{"formula": "Mg6ZnAl", "sg": "Pm-3", "xc": "r2SCAN", "ΔEf [eV per atom]": 0.02}
{"formula": "PbZn4SeTe4", "sg": "R3m", "xc": "PET-OMat-S (machine-learned potential)", "ΔEf [eV per atom]": -0.43}
{"formula": "BaScPd2Ga2", "sg": "P-3m1", "xc": "rev-vdW-DF2", "ΔEf [eV per atom]": -0.76}
{"formula": "ScRh2Si2", "sg": "I4/mmm", "xc": "HSE06", "remark": "doubtful: it includes the strain energy of another functional's geometry", "ΔEf [eV per atom]": -1.23}
{"formula": "Al6Pb5", "sg": "R-3c", "xc": "r2SCAN", "ΔEf [eV per atom]": 0.29}
{"formula": "NbCoSi", "sg": "P-62m", "xc": "AM05", "ΔEf [eV per atom]": -0.74}
{"formula": "MoCu6Al", "sg": "P4/mmm", "xc": "r2SCAN+rVV10", "ΔEf [eV per atom]": 0.10}
{"formula": "Ba2Zn2SnAs", "sg": "P-6m2", "xc": "MACE-MPA-0 (machine-learned potential)", "ΔEf [eV per atom]": -0.61}
{"formula": "Ti3PtB4", "sg": "Pmmm", "xc": "HSE06", "remark": "doubtful: it includes the strain energy of another functional's geometry", "ΔEf [eV per atom]": -1.10}
{"formula": "Cd2HgS2Se", "sg": "Imm2", "xc": "PET-OMAD-S (machine-learned potential)", "ΔEf [eV per atom]": -0.47}
{"formula": "ordered NbAs0.5P0.5", "sg": "Pc", "xc": "LDA", "remark": "doubtful: it includes the strain energy of another functional's geometry", "ΔEf [eV per atom]": -0.91}
{"formula": "Zn4SSe3", "sg": "Pmmm", "xc": "SCAN+rVV10", "remark": "doubtful: it includes the strain energy of another functional's geometry", "ΔEf [eV per atom]": -0.50}
{"formula": "K2AcSbS4", "sg": "P2/m", "xc": "PBEsol", "ΔEf [eV per atom]": -1.31}
{"formula": "LiMoOsGa", "sg": "F-43m", "xc": "RPA@r2SCAN", "ΔEf [eV per atom]": -0.19}
{"formula": "Ti2Nb2Ru", "sg": "I4/mmm", "xc": "LDA", "remark": "doubtful: it includes the strain energy of another functional's geometry", "ΔEf [eV per atom]": -0.28}
{"formula": "Mg5Se2Te3", "sg": "R3m", "xc": "MACE-MPA-0+D3(BJ) (machine-learned potential)", "ΔEf [eV per atom]": -0.97}